Computed values

trigonal KMnSbI6 (P312)
functional: r²SCAN+U+rVV10
ab-plane effective electron mass: 1.2 m0
me* along c: 0.81 m0

La4FeGa3O12 (P-1)
functional: r²SCAN+U
electron effective mass at 2° from the c axis: 25 m0
electron effective mass along a direction 2° from [110]: 30 m0
effective mass of electrons in the [1−10] direction: 40 m0